First-principles data

* In3AlSbAs3 (#160): HSE06 calculated band gap 0.58 eV